r2SCAN meta-GGA gives W2NbCN2 [Imm2] (on the lattice of Ta2NbCN2) an average nearest-neighbor distance of 2.066 angstrom and an average distance from the W site to the atoms in its nearest-neighbour shell of 2.126 angstrom.